First-principles data

[r2SCAN+rVV10] rhombohedral Rb3KSe2Br6Cl6 (R3m) (remark: doubtful: it includes the strain energy of another functional's geometry): energy of mixing from K2SeBr3Cl3 and Rb2SeBr3Cl3 in the R-3m structure = 0.389 meV/atom
[PBE+D3(BJ)] RbKSeBr3Cl3 (R3m) (remark: doubtful: the cell and its end members may not have kept one structure): energy of mixing from K2SeBr3Cl3 and Rb2SeBr3Cl3 in the R-3m structure = 0.719 meV/atom